{"formula": "N2SbU2", "sg": "I4/mmm", "case": "neutral vacant N site, 25-atom simulation cell", "xc": "PBEsol", "near-Fermi-level density of states (DOS, window half-width ≈ 0.4 eV) [states/eV per atom]": 1.738, "near-EF spin polarization [%]": 83.84, "net spin magnetization integrated over the cell [Bohr magnetons]": 17.96, "largest atomic spin magnetic moment [Bohr magnetons]": 1.413}
{"formula": "ordered Mg0.25Hg0.25Zn0.5Se0.75S0.25", "sg": "Cm", "xc": "SevenNet-l3i5 (machine-learned potential)", "ΔEf [eV/atom]": -0.72}